Simulation summary

When O4 Si1 Sn1 in P2₁/c is calculated with HSE, the computed E_g (direct) is 3.994 eV.
We ran AM05 on Mo1 Nb2 S8 Ti1 in Cm (remark: doubtful: it includes the strain energy of another functional's geometry) and found that its ΔH_f is -0.7 eV per atom.
When Co2 Ni2 Ru1 Si10 in I4mm is calculated with SevenNet-0 (machine-learned potential), the volume per atom is 14 Å3/atom.
We ran r2SCAN+rVV10 on WC-type niobium(III) nitride in P6̄m2 and found that its density of states within about 0.2 eV of the Fermi energy is 0.094 states/eV per atom.
When In2AlGaP3As in Amm2 is calculated with AM05, the ΔH_f is -0.3 eV per atom.
When Al2PSb in R3m (on the lattice of Al2AsSb) is calculated with PET-OMat-S (machine-learned potential), the softest optical mode frequency at q = 0 (negative if unstable) is 74.66 1/cm.
We ran PET-OMAD-S+D3(BJ) (machine-learned potential) on Al1 Ga1 In1 Sb3 in Cm and found that its softest optical mode frequency at q = 0 (negative if unstable) is 42.31 1/cm.
When 4H-carborundum in P6₃mc (biaxially strained by +2.25% in the (0001) plane, cell otherwise fixed) is calculated with MEAM (force field), the elastic strain energy is 20.47 meV atom⁻¹ and the mean biaxial stress (tension positive) is 13.54 GPa.
When Co1 Mn1 Ni2 in Pmmm is calculated with GGA-PBEsol, the density of states within about 0.4 eV of the Fermi energy is 1.278 states/eV per atom and the largest local spin magnetic moment μ_spin is 2.845 μB.
We ran GGA-PBE on InGa3N4 in Pm (+2% uniaxial strain along [010]) and found that its hole effective mass m_h* harmonically averaged over directions is 0.290 m₀, its elastic strain energy is 3.481 meV atom⁻¹ and its uniaxial stress (tension positive) is 4.394 GPa.
We ran GGA-PBEsol on Cs1 F6 Rb1 Zr1 in P3̄m1 (ordering with P3̄m1 symmetry, 0% of pairs unlike) and found that its ΔH_f is -3.4 eV per atom.
When CuAu-I ordered InGaAs₂ in P4̄m2 is calculated with DFT-LDA (remark: doubtful), the elastic tensor component C13 is 50.85 GPa, the elastic tensor component C33 is 99.05 GPa and the elastic tensor component C44 is 44.56 GPa.
We ran PBE+D3(BJ) on B4 N3 P1 in R3̄m (+1.5% [11̄00]/[112̄0] shear strain) (remark: doubtful) and found that its hole effective mass m_h* harmonically averaged over directions is 1.038 m₀.
When wurtzite cadmium(II) selenide is calculated with GGA-PBE (remark: without LO-TO splitting), the highest Γ-point phonon frequency is 173 1/cm.
When K1 O6 Ti2 Y1 in P4/mmm (using the KYHf₂O₆ cell parameters) is calculated with TPSS (remark: doubtful), the CBM effective mass is 0.67 m₀.
When B5 In1 N6 in Cm is calculated with r²SCAN (remark: doubtful), the hole effective mass m_h* harmonically averaged over directions is 1.062 m₀.